Computed values

[HSE06] monoclinic HfO2 (P21/c), In on Hf's site next to interstitial Cu, charge +1, spin 1/2, about C1 symmetry, nucleus: Cu with 4 O at 1.90 to 1.93 Å, 1 In at 2.51 Å and 1 Hf at 2.58 Å, part of the defect and with the most spin (remark: transition-metal guests' couplings missed their lab check; much of the isotropic part may be the PAW potential's error; the orbital term is left out, and may be large): A_iso(⁶³Cu) = -367 MHz